Calculated properties

Q: What does DD-r2SCAN give for Tc_Ti in rutile TiO2 (P42/mnm, #136) (spin-polarized, total moment 2 μB at charge state +1 and 3 μB at charge state 0) (remark: depends on the cell's size; the host also self-traps holes; from an extrapolated curve; such barriers missed their lab check, and real ones can be far lower)?
A: The Eb,p (classical, CC diagram, q = 0 before capture) is 0.15 eV.

Task: estimate the LC-ωPBE-D3(BJ)/SMD//B3LYP-D4 result for Ge-Si bond breaking by F⁻(aq) in SiGe modeled as a Ge(OH)F2-SiH3 cluster (3 additional explicit water molecules, 1 M etchant, associative mechanism) (remark: this method missed its lab check; the change with temperature is unreliable; ωB97M-V's barriers for Ge and SiGe are far above those from measured etch rates).
Answer: log10 of the per-bond transition state theory rate in s⁻¹ at 80 °C in 1 M etchant -13.5